formula	symmetry	system	method	volume [Å³ per atom]
Ti2Ge5C7	R3m	+2.4% isotropic strain within the (0001) plane	GFN1-xTB (tight binding)	12.6